With r2SCAN+rVV10 on rescaled PBEsol geometries, we obtain for the [010]-oriented step edge on the (100) face of W [Im-3m] (unreconstructed, one layer high, from the vicinal (301) surface with terraces 4.7 Å wide) (remark: such dipoles came out smaller than the few measured ones) a step dipole per period along the edge (positive values lower the work function) of 0.007 D.
Calculations on Al on Ti's site next to interstitial H in tetragonal SrTiO3 [I4/mcm] (charge 0, C1 but nearly Cs symmetry, local vibrational mode: the 3rd highest of 3, a bend or wag of H across its bond to O) with r²SCAN (remark: the perfect host has unstable modes in r2SCAN; may lie within the host's longitudinal optical band) yield a fractional contribution of the defect's hydrogen atom to the kinetic energy of the mode of 0.52, a normalised kinetic energy distribution (KED) weight of the O atom contributing more to the mode out of 2 nearby of 0.15, a kinetic energy fraction of the mode localized on a Ti neighbor at 2.22 Å from the defect H of 0.05, a fraction of the mode's kinetic energy on one O atom 0.97 Å from the defect H atom of 0.03, a modal KE fraction (nearby O, lower value of 2) of 0.02 and an angle of the mode eigenvector to the crystallographic c axis at the defect's hydrogen atom of 9 degrees.